Within r2SCAN+rVV10, the band of the bend of OH bonded to Si (mixed with the motion of the slab's own bonds; Si-O stretch of OH bonded to Si; the 2nd highest in wavenumber of 3 such; one mode per cell) at the reacting site before the step O-H* + SiMe2(NMe2)2 → O-SiMe(NMe2)2* + CH4 on amorphous SiO2 slab bearing 4.1 OH per square nanometer of surface (cell area 1.5 nm²) (remark: not checked against measurements; one small patch, and a learned potential made the glass; less sure, as it couples to atoms that were held) is found to have an out-of-plane IR intensity per cell of 62 km/mol.

A lattice S atom given an initial recoil energy in molybdenum disulfide (MoS2) (2H polytype, bonded to 3 Mo, 150-atom supercell at 0 K, r2SCAN+rVV10 lattice, recoil along [0.7 0.3 -1 0.48], 31° off a bond direction, passing 0.8 Å from the S atom 4.4 Å ahead) was studied in r2SCAN molecular dynamics (remark: not checked against measurements), where its displacement threshold energy Ed for creating a stable defect of any kind equals 49.1 eV and its Ed (Frenkel defect, not necessarily of the primary knock-on atom) equals 49.1 eV.

Within HSE06 ΔSCF on r2SCAN+rVV10 geometries, a C atom (in C2HCoO2; bonded to O and Co; one of 2 alike) of the adsorbed product of the step Si-H* + CoCp(CO)2 → Si-Co(CO)2* + CpH on H-covered Si(100)-p(2×1) with all dimers doubly occupied (one H per dimer Si) (θ = 0.85 nm⁻²) (remark: its lab check passed, but had no case like this; the product may have lower forms; less sure, as electrons probably drifted into a level that the hole pulls down) is found to have a C 1s binding energy (referenced to the vacuum level of the adsorbate-free surface, calibrated to one measured line) of 291.33 eV.

Within DFT-HSE06, C_i point defect near the interface of a-HfO2 on a-InGaZn4O7 (1.1 Å into the amorphous InGaZn4O7 from interface 2, bonded to 3 O at charge +4, bonded to 1 In + 2 O at charge 0) (remark: one site in one model; not converged with the cell's size; an unsure charge correction; its depth differs with its charge; this method missed its lab check) is found to have a disproportionation energy U_eff for 2 D^q → D^(q+1) + D^(q−1), q = +3 of -2.34 eV.

The ligand transfer F* + SiBr4 → Br* + SiFBr3, which hands Br to a top Zn atom (originally bonded to 5 F) on ZnF2 (110) surface (1.65 nm² surface cell) was studied in RPBE//r2SCAN+rVV10 (remark: not checked against measurements), where its adsorption energy of the unreacted molecule (negative = exothermic) equals 0.36 eV, its reaction energy ΔE = E(separated products) − E(separated reactants) equals -0.65 eV, its ΔE_rxn (separated reactants → adsorbed products, before desorption) equals 0.18 eV and its desorption energy (E_des) of the gas-phase product equals -0.84 eV.

Within HSE06 on r2SCAN geometries, a Ga atom (bonded to 5 O at 1.82 to 2.16 Å) in amorphous InGaZnO_x (In/Ga/Zn molar ratio 5/1/6) (defect-free, melt-quenched sample 6) (remark: such values missed their lab check; a learned potential made the glass) is found to have a nuclear quadrupole coupling constant C_Q of ⁷¹Ga of 17.5 MHz.

Within DFT-PBEsol, the point defect W_Nb in bcc niobium (remark: this method makes the host too soft in shear; a doubtful electronic state; this method missed its lab check) is found to have a formation energy relative to the unstrained crystal at -1.5% hydrostatic volume strain of -38 meV, a formation energy relative to the unstrained crystal at +1.5% hydrostatic volume strain of 39 meV, a formation energy shift under -2% in-plane biaxial strain on (110) of -15 meV, a formation energy shift under +2% in-plane biaxial strain on (110) of 34 meV, a formation energy change ΔE_form (uniaxial stress ∥ [100], -1% strain) of -8 meV and a formation energy change ΔE_form (uniaxial stress ∥ [100], +1% strain) of 8 meV.

an extra calcium atom in phosphosilicate glass with a 1:8 P-to-Si ratio (q = +1, EF = Eg/2 above the VBM, average of the lowest-energy sites of all cells) was studied in PBEsol on r2SCAN geometries (remark: not checked against measurements; the glass is a bond-switching model; charge or spin leaves the guest in some cells), where its E_sol (ref. bulk Ca) equals -1.34 eV and its solution energy with a gas-phase Ca atom as reference equals -3.44 eV.